[SevenNet-0 (machine-learned potential)] Nb3V4Sn2 (P-3m1), neutral niobium on the vanadium site (Nb_V) (next to 1 V), 36 atoms per supercell, pure elements as reference: defect formation energy = 0.2 eV
[HSE] VSn2 (P6_422) (remark: doubtful: it includes the strain energy of another functional's geometry): energy of formation = 0.1 eV/atom
[r²SCAN] double perovskite La2NiTiO6, (010) surface plane, film thickness 5.5 Å: ionization energy = 4.8 eV
[PET-OMat-S (machine-learned potential)] Co2Pd3Ni3 (Cm), copper-for-palladium substitution (CuPd) (next to 4 Co, 5 Ni and 3 Pd), 1 in every 9 substituted: substitution energy = 0.1 eV
[r²SCAN] Mo3Rh5 (Amm2), neutral Rh vacancy (site 1 of 3), 32-atom cell, Mo-rich: defect formation energy = 2.3 eV
[GGA-PBEsol] ZrPdAs (P6_3/mmc), titanium-for-zirconium substitution (TiZr) (site 1 of 2), 1 in every 16 substituted: substitution energy = 1.1 eV
[GGA-PBEsol] Nb4Ru5Ir (P-1), neutral missing niobium atom (VNb) (12-fold site), 30-atom supercell: density of states within about 0.4 eV of the Fermi level = 0.751 states/eV per atom
[GGA-PBEsol] CsB3H8 (cesium octahydrotriborate) (Cmcm), neutral hydrogen interstitial (H_i), 72-atom supercell: largest shift of a host atom = 0.972 Å
[r²SCAN] RbSnTe2S (P-1): lattice constant a = 7.599 Å, lattice constant b = 7.632 Å, lattice constant c = 7.876 Å, density = 4.350 g/cm³, mean distance to the nearest neighbour = 2.742 Å, shortest distance between two atoms = 2.452 Å
[r2SCAN+SOC] ScAgAs2 (P4/nmm), (100) surface plane, film thickness 9.6 Å: work function = 4.6 eV
[r²SCAN] Nb2W5 (R-3m), (0001) surface plane, film thickness 6.4 Å: work function = 4.2 eV
[rVV10] NbCoTe2 (P3m1), neutral cobalt on the niobium site (CoNb), 36-atom supercell (remark: doubtful: the moment doesn't fit the electron count, so bands are partly filled on this k-mesh): net spin moment of the cell = 3.75 μB, largest spin moment on one atom = 1.927 μB